Simulation summary

DFT-r2SCAN run on orthorhombic In2Ca3Ge (Cmmm, #65) (remark: doubtful) finished: D(E) averaged from about 0.2 eV below to about 0.2 eV above E_F = 0.241 states/eV per atom
DFT-PBEsol run on tetragonal ordered Mg0.5Zn0.5Zr (P4mm, #99) finished: electron-phonon resistivity at 300 K = 43.6 micro-ohm cm
DFT-PBEsol run on LaYO2 (R-3m), at 3 GPa (remark: without LO-TO splitting) finished: ω_max(Γ) = 584 1/cm
WC run on orthorhombic ordered RbVBr0.5Cl2.5 (Amm2, #38) (remark: not the ground state; doubtful: the result may owe much to the strain of another method's geometry) finished: theoretical E_g = 0.00 eV
PET-OMAD-S (machine-learned potential) run on PdNiGe (P4/nmm) finished: frequency of the lowest Γ-point optical mode (negative values denote imaginary frequencies) = 89.17 1/cm
DFT-PBEsol run on tetragonal Ga4BAs5 (I-4m2, #119), with the lattice vectors of Ga4BP5 (remark: without LO-TO splitting) finished: ω_max(Γ) = 625 1/cm
LC-ωPBE run on tetragonal ordered InP0.8Sb0.2 (I-4m2, #119) finished: cell volume per atom = 26.0 A^3/atom
SevenNet-l3i5 (machine-learned potential) run on tetragonal Nb2Si (I4/mcm, #140) finished: frequency of the lowest Γ-point optical mode (negative values denote imaginary frequencies) = 101.7 1/cm
DFT-r2SCAN run on tetragonal CuSr2Ba (P4mm, #99) finished: cell volume per atom = 41.9 A^3/atom
DFT-HSE06 run on orthorhombic Co2MoW2Ta (Fmm2, #42), with the lattice vectors of TaNb2MoCo2 finished: D(E) averaged from about 0.2 eV below to about 0.2 eV above E_F = 0.446 states/eV per atom
optB88-vdW run on orthorhombic SiCN2 (Pmn2_1, #31), +2% (001) biaxial strain finished: strain energy per atom = 10.37 meV atom⁻¹, average of the two in-plane principal stresses (tension taken as positive) = 8.423 GPa
vdW-DF run on tetragonal CuScLa2 (P4mm, #99) finished: mean Fermi speed = 2.509 10⁵ m/s
PET-OMat-S (machine-learned potential) run on rhombohedral ordered Sn1.5GeSi0.5N4 (R3m, #160) (remark: without LO-TO splitting) finished: ω_max(Γ) = 742 1/cm
PBEsol+DMFT run on cubic AlCuNiIr (F-43m, #216) finished: largest lasting magnetic moment of any d shell in the paramagnetic regime = 0.103 μ_B, maximum short-time (τ = 0) d-shell moment = 0.984 μ_B, quasiparticle mass enhancement = 1.260
DFT-PBEsol run on tetragonal GaNi2Pd (P4/mmm, #123), with the lattice vectors of PdNi2Al finished: D(E) averaged from about 0.2 eV below to about 0.2 eV above E_F = 0.904 states/eV per atom, mean Fermi speed = 2.552 10⁵ m/s, spin polarization around the Fermi energy = -41.71 %, maximum atom-resolved spin moment = 0.343 μ_B
DFT-PBEsol run on Sc6Cr2InS3 (C2/m) (remark: not the ground state) finished: cell volume per atom = 19.3 A^3/atom